Simulation summary

At the r2SCAN level, InSr3O (#221) shows a crystallographic density D_x of 4.64 g/cm3, a formation energy with respect to competing phases of -13 meV per atom, a cohesive energy of 3.59 eV per atom and a N(E_F) of 0.36 per eV per atom.